## the reaction Ru(cyclo[CH2CHCHCHCHCH])* → Ru* + cyclo[CH2CHCHCHCHCH]* on Ru(10-15) precovered with 11.8 O per nm², 1.35 nm² cell
harmonic transition-state theory on RPBE//rev-vdW-DF2 results
remark: the layer rearranges into a higher form than its reference, and a lower one may exist; the barrier may be too high, as the path starts above the reactants' lowest state; the search may have missed a lower arrangement of the layer; a lower path may have been missed; only an estimate, as no saddle converged
log10 of the forward rate constant in s⁻¹ at 200 °C: -2.3
log10 of the forward rate constant in s⁻¹ at 300 °C: 0.3
log10 of the forward rate constant in s⁻¹ at 400 °C: 2.2

## reaction WH2Cp2* + O* → WH2(cyclo[CCHCHCHCH])(Cp)* + OH* on W(110)
harmonic transition-state theory on r2SCAN+rVV10//rev-vdW-DF2 results
remark: the same calculation in rev-vdW-DF2 missed its lab check on barriers; an adsorbate's ring lies on the surface, and has nearly left its metal
log10(kf/s⁻¹) at 200 °C, per site at unit coverages: -3.1
log10(kf/s⁻¹) at 300 °C, per site at unit coverages: -0.3
log10(kf/s⁻¹) at 400 °C, per site at unit coverages: 1.7
log10 of the backward rate constant in site⁻¹ s⁻¹ at 300 °C and unit coverages: 4.0

## the reaction Ni(CH2CHCH2)(Cp)* → Ni(cyclo[CCHCHCHCH])(CH2CHCH2)* + H* on Ni-terminated δ-Ni2Si(100) (axes b < a < c) precovered with 13.4 Si per nm², 1.05 nm² cell
harmonic transition-state theory on r2SCAN+rVV10//rev-vdW-DF2 results
remark: the same calculation in rev-vdW-DF2 missed its lab check on clean surfaces' barriers; the surface itself rearranges; DFT didn't follow the whole path; may be too fast, as any rise to the separated fragments isn't counted
log10 of the forward rate constant in s⁻¹ at 200 °C: 2.6
log10 of the forward rate constant in s⁻¹ at 300 °C: 4.4
log10 of the forward rate constant in s⁻¹ at 400 °C: 5.6
log10 of the reactive sticking coefficient at 300 °C: 0.0

## H loss from SiHCl3* to form SiCl3* and H* on the Si-terminated (111) facet of C54-type TiSi2 already bearing 5.9 I adatoms per nm², 1.36 nm² cell
harmonic transition-state theory on RPBE//rev-vdW-DF2 results
remark: the layer has a lower arrangement that the search missed; the barrier may be too high, as the path starts above the reactants' lowest state; the surface itself rearranges; the layer rearranges into a higher form than its reference, and a lower one may exist; may be too fast, as any rise to the separated fragments isn't counted; the reactant is unbound in this method, so this means little
log10 of the forward rate constant in s⁻¹ at 200 °C: -15.9
log10 of the forward rate constant in s⁻¹ at 300 °C: -11.2
log10 of the forward rate constant in s⁻¹ at 400 °C: -7.9

## reaction Ni(tmeda)Cl* + Al(CH3)3Cl* → Ni(tmeda)(CH3)Cl* + Al(CH3)2Cl* on Al-terminated NiAl(100), tmeda: tetramethylethylenediamine
harmonic transition-state theory on RPBE//rev-vdW-DF2 results
remark: a bond is so stretched that an adsorbate may be little more than its pieces; close to its periodic image, so may depend on the cell's size; the barrier may be far too high, as the path may not begin at the reactant's lowest pose; only an estimate, as no saddle converged
log10(kf/s⁻¹) at 200 °C, per site at unit coverages: 2.6
log10(kf/s⁻¹) at 300 °C, per site at unit coverages: 4.5
log10(kf/s⁻¹) at 400 °C, per site at unit coverages: 5.8
log10 of the backward rate constant in site⁻¹ s⁻¹ at 300 °C and unit coverages: 1.7

## RuCl(CO)* dissociation to Ru(CO)* + Cl* on the RuAl(110) surface exposing both Al and Ru
harmonic transition-state theory on RPBE//rev-vdW-DF2 results
log10 of the forward rate constant in s⁻¹ at 200 °C: 7.6
log10 of the forward rate constant in s⁻¹ at 300 °C: 8.6
log10 of the forward rate constant in s⁻¹ at 400 °C: 9.4
log10 of the backward rate constant in site⁻¹ s⁻¹ at 300 °C and unit coverages: 13.1

## reaction Zr(CH3)CpCl2* → ZrCpCl2* + CH3* on Al-terminated D023-ZrAl3(110)
harmonic transition-state theory on r2SCAN+rVV10//rev-vdW-DF2 results
remark: the same calculation in rev-vdW-DF2 missed its lab check on barriers
log10 of the forward rate constant in s⁻¹ at 200 °C: 12.0
log10 of the forward rate constant in s⁻¹ at 300 °C: 12.1
log10 of the forward rate constant in s⁻¹ at 400 °C: 12.2
log10 of the backward rate constant in site⁻¹ s⁻¹ at 300 °C and unit coverages: 6.9

## reaction Mo((CH3)3CN)2Cl2* → Mo((CH3)3CN)2Cl* + Cl* on Mo(110) precovered with 3.4 C2H5 per nm², 1.75 nm² cell
harmonic transition-state theory on optB88-vdW//rev-vdW-DF2 results
remark: the same calculation in rev-vdW-DF2 missed its lab check on clean surfaces' barriers; it may split as it lands; the saddle has no imaginary mode on a rigid slab; may be too fast, as any rise to the separated fragments isn't counted
log10 of the forward rate constant in s⁻¹ at 200 °C: 11.3
log10 of the forward rate constant in s⁻¹ at 300 °C: 11.5
log10 of the forward rate constant in s⁻¹ at 400 °C: 11.6

## the reaction Ir(MeCp)(chd)* → Ir(MeCp)* + chd* on Ir(211) precovered with 7.7 O per nm², 1.82 nm² cell, chd: 1,3-cyclohexadiene
harmonic transition-state theory on RPBE//rev-vdW-DF2 results
remark: an adsorbate's ring lies on the surface, and has nearly left its metal; an adsorbed state may be short-lived; the barrier may be far too high, as the path may not begin at the reactant's lowest pose; DFT didn't follow the whole path; may be too fast, as any rise to the separated fragments isn't counted; the reactant is unbound in this method, so this means little
log10 of the forward rate constant in s⁻¹ at 200 °C: 13.0
log10 of the forward rate constant in s⁻¹ at 300 °C: 13.1
log10 of the forward rate constant in s⁻¹ at 400 °C: 13.1

## reaction H2* + Br* → HBr* + H* on Hf/N-terminated HfN(100)
harmonic transition-state theory on r2SCAN+rVV10//rev-vdW-DF2 results
remark: the same calculation in rev-vdW-DF2 missed its lab check on barriers; a lower path, on which other bonds change too, may exist; freeing the products takes more than this barrier; the path's real top is probably higher; probably too high; only an estimate, as no saddle converged; a reactant or product has no intact minimum
log10(kf/s⁻¹) at 200 °C, per site at unit coverages: -8.5
log10(kf/s⁻¹) at 300 °C, per site at unit coverages: -4.8
log10(kf/s⁻¹) at 400 °C, per site at unit coverages: -2.2

## bond scission of adsorbed CH2CH that gives CH2C* and H* on rhodium (100)
harmonic transition-state theory on r2SCAN+rVV10//rev-vdW-DF2 results
remark: the same calculation in rev-vdW-DF2 missed its lab check on barriers
log10 of the forward rate constant in s⁻¹ at 200 °C: 9.7
log10 of the forward rate constant in s⁻¹ at 300 °C: 10.4
log10 of the forward rate constant in s⁻¹ at 400 °C: 10.8
log10 of the backward rate constant in site⁻¹ s⁻¹ at 300 °C and unit coverages: 5.5

## the reaction SiI3N(C(CH3)(NCH(CH3)2))(CH(CH3)2)* → iPr-amd* + SiI3* on Co/Si-terminated CoSi2(110), iPr-amd: N,N'-diisopropylacetamidinate
harmonic transition-state theory on optB88-vdW//rev-vdW-DF2 results
remark: the same calculation in rev-vdW-DF2 missed its lab check on barriers; a lower, chelated state may have been missed
log10 of the forward rate constant in s⁻¹ at 200 °C: -0.6
log10 of the forward rate constant in s⁻¹ at 300 °C: 1.7
log10 of the forward rate constant in s⁻¹ at 400 °C: 3.3

## dissociation of adsorbed cyclo[CH(SiI2)CHCHCHCH] into adsorbed cyclo[CH(SiI)CHCHCHCH] and adsorbed I on the Si-terminated hexagonal MoSi2(10-11) slab
harmonic transition-state theory on optB88-vdW//rev-vdW-DF2 results
remark: the same calculation in rev-vdW-DF2 missed its lab check on barriers; the surface itself rearranges; the saddle has no imaginary mode on a rigid slab; the barrier may be too low, as DFT didn't follow the whole path
log10 of the forward rate constant in s⁻¹ at 200 °C: 11.1
log10 of the forward rate constant in s⁻¹ at 300 °C: 11.4
log10 of the forward rate constant in s⁻¹ at 400 °C: 11.5
log10 of the backward rate constant in site⁻¹ s⁻¹ at 300 °C and unit coverages: 2.4

## reaction SiH2C(CH3)(NCH3)2* → Me-amd* + SiH2* on Ni/Si-terminated NiSi(010) (axes b < a < c), Me-amd: N,N'-dimethylacetamidinate
harmonic transition-state theory on optB88-vdW//rev-vdW-DF2 results
remark: the same calculation in rev-vdW-DF2 missed its lab check on barriers
log10 of the forward rate constant in s⁻¹ at 200 °C: 9.6
log10 of the forward rate constant in s⁻¹ at 300 °C: 10.2
log10 of the forward rate constant in s⁻¹ at 400 °C: 10.7
log10 of the backward rate constant in site⁻¹ s⁻¹ at 300 °C and unit coverages: 1.8

## the reaction Ta((CH3)3CN)(N(CH3)2)2(NH)* → Ta((CH3)3CN)(N(CH3)2)(NH)* + N(CH3)2* on N-terminated ε-TaN(10-11)
harmonic transition-state theory on optB88-vdW//rev-vdW-DF2 results
remark: the same calculation in rev-vdW-DF2 missed its lab check on barriers
log10 of the forward rate constant in s⁻¹ at 200 °C: 6.8
log10 of the forward rate constant in s⁻¹ at 300 °C: 7.7
log10 of the forward rate constant in s⁻¹ at 400 °C: 8.3
log10 of the backward rate constant in site⁻¹ s⁻¹ at 300 °C and unit coverages: -5.1

## IrCl(CO)3* → IrCl(CO)2* + CO* on Al/Ir-terminated IrAl(110) with 15.6 Ir/nm² preadsorbed, 1.02 nm² cell
harmonic transition-state theory on optB88-vdW//rev-vdW-DF2 results
remark: the same calculation in rev-vdW-DF2 missed its lab check on clean surfaces' barriers; it may split as it lands; the barrier may be far too high, as the path may not begin at the reactant's lowest pose; may be too fast, as any rise to the separated fragments isn't counted
log10 of the forward rate constant in s⁻¹ at 200 °C: 7.7
log10 of the forward rate constant in s⁻¹ at 300 °C: 8.7
log10 of the forward rate constant in s⁻¹ at 400 °C: 9.3